First-principles data

Compound; Symmetry; Theory; Remark; HSE06 hole effective mass along the heaviest direction [mₑ]
BaZnAsF; P4/nmm; DFT-HSE06; or more; 50